Formula & Case & Method & Remark & Be solution energy with wurtzite BeO as the Be source and monoclinic HfO2 as the sink [eV per Be] & Unsigned change in vacuum-level step relative to the undoped film [eV] \\
\hline
substrate-free Hf0.5Zr0.5O2 film 6 cation layers thick, cut parallel to the (101) plane of the tetragonal P42/nmc crystal & indexed on the 3.6 × 3.6 × 5.2 Å cell, Hf and Zr in alternate planes, clean, 1 Be-for-Hf substitution and 1 O vacancy per surface cell of 45 Å², dopants in the middle layers & r²SCAN on r²SCAN+rVV10 geometries & not checked against measurements; the doped film is only metastable; includes a rearrangement of a face & 2.347 & 0.35 \\